Calculated properties

Q: What does r2SCAN give for an O atom (bonded to 3 In; 3.21 Å from the defect) at interstitial H (charge -1; as H on metal; nearest metals Zn at 1.7 Å, Zn at 1.9 Å, In at 2.2 Å, Ga at 2.7 Å and Ga at 3.1 Å) in amorphous InGaZnO4 (cooled at 3 K/ps) (remark: not checked against measurements; a learned potential made the glass; usually not the lowest form at this charge; includes a lasting rearrangement of the glass; without the cell's charged background, about 0.2 eV higher per unit of positive charge; with the core hole its sign may differ)?
A: The initial-state O 1s binding energy relative to the average for oxygen in the defect-free film is -0.41 eV and the initial-state O 1s core-level binding energy shift relative to the same atom in the defect-free structure is 0.02 eV.